First-principles data

At the DFT (PBEsol) level, Rb2SrSn2S4 (C2/m) shows an energy of formation of -1.1 eV/atom.
At the DFT (PBEsol) level, Al2BaMg5 (Immm) shows an energy of formation of -0.1 eV/atom.